HSE06 gives WV₂HfO₁₀ (P4) a formation energy of -2.53 eV per atom.